DFT results

AgS2O7 (P-1) by DFT-r2SCAN → mean onsite force constant of the silver atoms 169 N/m, mean onsite force constant of the sulfur atoms 1153 N/m, mean onsite force constant of the oxygen atoms 369 N/m
Cu3AsO4 (I-42m, no. 121), mobile electrons by r²SCAN + spin-orbit coupling (remark: The undoped crystal's own electrons and holes change the coefficient by 10 μV/K or more up to 10²⁰ per cm³ at 300 K, up to 10²¹ at 600 K and up to 10²¹ at 900 K, and the second set's often at heavier doping and lower temperature too. Those values hang on the overlap, and on giving electrons and holes the same relaxation time. r2SCAN can close a real gap. HSE06 gives these bands a gap of 0.39 eV) → thermopower at 300 K for a doping level of 1e+18 cm⁻³ -17 uV/K, thermopower at 300 K for a doping level of 1e+19 cm⁻³ -17 uV/K, thermopower at 300 K for a doping level of 1e+20 cm⁻³ -20 uV/K, thermopower at 300 K for a doping level of 1e+21 cm⁻³ -36 uV/K